According to r²SCAN, orthorhombic Al4MnLa (No. 51) has an elastic constant C11 of 144 GPa, an elastic constant C12 of 53.9 GPa, an elastic constant C13 of 30.6 GPa, an elastic constant C22 of 140 GPa, an elastic constant C23 of 36.3 GPa and an elastic constant C33 of 129 GPa.
According to r2SCAN+rVV10, FrIBr2 (R-3m) has a compression modulus of 14 GPa.
At the r²SCAN level, monoclinic MgPbSi2O6 (No. 15) shows a CBM effective mass of 0.88 mₑ.
At the r²SCAN level, orthorhombic Cu5IrSc6 (No. 65) shows an elastic constant C11 of 168 GPa, an elastic constant C12 of 69.9 GPa, an elastic constant C13 of 80.2 GPa, an elastic constant C22 of 170 GPa, an elastic constant C23 of 80.5 GPa and an elastic constant C33 of 152 GPa.